Simulation summary

DD-PBE0 run on O vacancy in amorphous In–Zn–O with a cation ratio In:Zn of 1:3, 153-atom supercell, sample 7, E_F at the CBM, referenced to ½O2 (remark: a learned potential made the glass; not checked against measurements) finished: formation energy at the most stable site (charge +2) = 1.76 eV, formation energy at the most stable site (charge 0) = 1.85 eV
r2SCAN+rVV10 run on (0001)-oriented wurtzite GaN between shorted (110)-oriented chromium electrodes, 8 cation planes thick, bcc Cr strained to fit the film, single domain, planes counted from the interface that the polarization points away from (remark: not checked against measurements; an interface reacted) finished: mean cation Bader charge in cation plane 1 = 1.21 e, mean cation Bader charge in cation plane 2 = 1.62 e, mean cation Bader charge in cation plane 3 = 1.62 e, mean cation Bader charge in cation plane 4 = 1.62 e, mean cation Bader charge in cation plane 5 = 1.62 e, mean cation Bader charge in cation plane 6 = 1.62 e
r2SCAN+rVV10 run on MFM capacitor at V = 0 (film: Pca21 Hf0.5Zr0.5O2 (111), both electrodes: Ru (0001)), 6 cation planes thick, ordered alloy, hcp Ru strained to fit the film, abrupt single-domain model, polarization counted from cubic fluorite, with 1/2 O added and 1/2 H added for each outermost cation at its top interface, polarized toward the top interface, planes counted from the interface that the polarization points away from (remark: not checked against measurements; the film became distorted at an interface) finished: out-of-plane polar cation-anion offset in cation plane 1 = 0.19 Å, out-of-plane polar cation-anion offset in cation plane 2 = 0.22 Å, out-of-plane polar cation-anion offset in cation plane 3 = 0.21 Å, out-of-plane polar cation-anion offset in cation plane 4 = 0.21 Å, out-of-plane polar cation-anion offset in cation plane 5 = 0.23 Å, out-of-plane polar cation-anion offset in cation plane 6 = 0.24 Å
rev-vdW-DF2 run on CH3C(CH2)N/ε-TaN(10-11) (N-terminated surface) (remark: this method missed its lab check) finished: formation energy (against CH4(g), NH3(g) and H2(g)) = 0.56 eV
HSE06 hybrid DFT run on diamond-cubic Ge (space group Fd-3m, no. 227), substitutional Au dopant (AuGe) finished: distance from the Au atom to its nearest neighbour, Ge (charge +1) = 2.44 Å, displacement of the Au atom from the lattice site (charge +1) = 0.14 Å, distance from the Au atom to its nearest neighbour, Ge (charge 0) = 2.43 Å, displacement of the Au atom from the lattice site (charge 0) = 0.11 Å, distance from the Au atom to its nearest neighbour, Ge (charge -1) = 2.42 Å, displacement of the Au atom from the lattice site (charge -1) = 0.04 Å
transition-state theory on ωB97M-V//r2SCAN+rVV10 run on amorphous SiO2 film surface with an areal OH density of 4.1/nm², reaction phenol → OPh* + H* (by O-H scission, opening one of the surface's Si-O bonds), A = 1.45 nm², P = 10 Pa (remark: r2SCAN+rVV10 missed its lab check on sticking probabilities; a lower path may exist; one patch of a glass that a learned potential made; the adsorbed and transition states count from slightly different forms of the surface; the slab has a lower form; with estimated vibrations) finished: log10 of the rate constant of the reaction from the adsorbed state in s⁻¹ (250 °C) = -2.1
PBEsol ΔSCF on r2SCAN+rVV10 geometries run on pristine AlN (10-10) facet, surface N atom (bonded to H and 3 Al; 0.1 Å above the adsorbate-free surface's top heavy atom) beside reacted acetylacetone (enol) (split into C5H7O2 (on Al and N) and H (on N)), 1.08 nm⁻² coverage (remark: its lab check passed, but had no case like this; other products may be lower) finished: core-level N 1s binding energy (from the vacuum level of the adsorbate-free surface, calibrated to one measured line) = 402.48 eV, core-level N 1s binding-energy shift (relative to the substrate's own line) = 1.12 eV
scalar-relativistic Hartree-Fock run on Zr + Hg system (two neutral atoms in free space), collision: head-on, energy: CM frame, electronic state: lowest found (remark: not checked against measurements) finished: distance of closest approach (at 1000 eV) = 0.733 Å, distance of closest approach (at 3000 eV) = 0.533 Å